cubic GaRh (#198) by PET-OMAD-S (machine-learned potential) -> Hill-averaged shear modulus GH 55.84 GPa, Young's modulus (Voigt–Reuss–Hill average) 151.6 GPa, c11 257.1 GPa, c12 136.5 GPa, c44 53.04 GPa, Poisson's ratio from the Hill-averaged bulk and shear moduli 0.357
tetragonal Al₂MgGeN₄ (#82) by GGA-PBEsol -> density 3.882 g cm⁻³, avg. NN distance rNN 1.909 Å, lattice parameter a 4.452 Å, c-axis lattice parameter 8.933 Å, average Al-site bond length (4 nearest neighbors) 1.900 Å
tetragonal Ru₂GeSi (#123) by r2SCAN meta-GGA -> Hill-averaged shear modulus GH 100.5 GPa, Young's modulus (Voigt–Reuss–Hill average) 266.5 GPa, c11 487.4 GPa, c12 137.9 GPa, c13 144.6 GPa, c33 463.2 GPa
2H-copper indium oxide by GGA-PBEsol -> calculated VBM–CBM gap 0.34 eV